HSE06 hybrid DFT gives FrK2Au3Bi2 [R-3m] a bulk modulus of 17 GPa.
DFT (PBEsol) gives MnFeS3 (manganese iron sulfide) [P21/m] a bulk modulus of 68 GPa.
DFT (PBEsol) gives MgAs2 [Pna21] a bulk modulus of 45 GPa.
MACE-MPA-0+D3(BJ) (machine-learned potential) gives LuHOSe [P21/m] a bulk modulus of 65 GPa.
r2SCAN meta-GGA gives SnGe2C3Si2 [P1] a bulk modulus of 144 GPa.
DFT (PBEsol) predicts that BeZn3SeTe3 [Cm] has a bulk modulus of 55 GPa.
HSE06 hybrid DFT gives intermetallic Mg3Ta2TiOs6 [Cmmm] a bulk modulus of 210 GPa.
PET-OMat-S (machine-learned potential) predicts that Ag2CdGeTe3S [P1] has a bulk modulus of 39 GPa.
DFT (PBEsol) gives LaPbO (lanthanum lead oxide) [P4/nmm] a bulk modulus of 62 GPa.
DFT (PBEsol) gives Zr2WSi2 (zirconium tungsten silicide) [P4/mbm] a bulk modulus of 184 GPa.
PET-OMAD-S (machine-learned potential) predicts that intermetallic HfZr3Pd2 [P4mm] has a bulk modulus of 124 GPa.
rVV10 predicts that TaSe2 [R-3m] has a bulk modulus of 40 GPa. Measurements on TaSe2 (phase not stated) find a bulk modulus of 44 GPa.
DFT (PBEsol) predicts that intermetallic Ni2Pd3AuZn6 [I4mm] has a bulk modulus of 164 GPa.
DFT-LDA gives Sr4CaCdPNBi2 [P4mm] a bulk modulus of 45 GPa.
MACE-MPA-0 (machine-learned potential) predicts that intermetallic Sc3URe8 [P3m1] has a bulk modulus of 247 GPa.
DFT-LDA predicts that RbAlS2 (rubidium aluminum sulfide) [C2/c] has a bulk modulus of 23 GPa.